Computed values

A V$_{O}$ center in ferroelectric orthorhombic HfO$_2$ (O site with Hf coordination number 4 and average bond distance 2.18 Å, supercell moment 1 μB for charge -1, 0 μB for charge -2) was studied in r2SCAN meta-GGA (remark: such values missed their lab check), where its emission width at 0 K (hole capture at charge -2) equals 0.44 eV.

A Ti$_{i}$ center in 4H-SiC (spin-polarized, total moment 1 μB at charge state +3 and 2 μB at charge state +2) was studied in HSE06 hybrid DFT (remark: such values missed their lab check), where its emission width at 0 K (electron capture at charge +3) equals 0.40 eV.